Calculated properties

Q: What does r2SCAN meta-GGA give for Pd4Ag5 in Immm (-3% biaxial strain parallel to (100))?
A: The density of electronic states g(E) within roughly 0.2 eV on either side of the Fermi level is 0.343 states/eV per atom, the ΔE vs. the undeformed cell is 19.59 meV atom⁻¹ and the mean in-plane normal stress in the tension-positive convention is -6.494 GPa.

Q: What does DFT-LDA give for ZrNiCuSi2 in I-4m2?
A: The density of electronic states g(E) within roughly 0.2 eV on either side of the Fermi level is 0.269 states/eV per atom.